Calculated properties

(TiO2)0.936(Bi2O3)0.064 glass was studied in r2SCAN+rVV10 (remark: a learned potential made the glass), where its k_min(300 K) in the Cahill-Pohl model equals 1.1 W m-1 K-1, its high-temperature minimum thermal conductivity (Cahill model) equals 1.2 W m-1 K-1, its longitudinal wave velocity equals 5.67 km s⁻¹ and its transverse sound speed cT equals 2.92 km s⁻¹.
Ge31Sb29S40 glass (at.%) was studied in r2SCAN with HSE06's shift (remark: a learned potential made the glass), where its refractive index at a wavelength of 1550 nm equals 3.840.